Task: estimate the SevenNet-0 (machine-learned potential) result for Al3Cu4 in I4/mmm, #139 (uniaxially strained by -0.5% along [001]).
Answer: volume 13 Å^3/atom